First-principles data

DD-PBE0 on HSE06 geometries run on Si, oxygen at an interstitial site adjacent to platinum at a substitutional site, charge +1, spin 1/2, about Cs symmetry, nucleus: Si with 4 Si at 2.35 to 2.37 Å, 4.01 Å from the atom with the most spin, mean of 2 alike (remark: probably depends on the cell's size; the isotropic part lacks core polarization) finished: isotropic hyperfine interaction with the ²⁹Si nucleus = -11.4 MHz, axial component b of the ²⁹Si hyperfine tensor (A∥ = a + 2b) = -3.87 MHz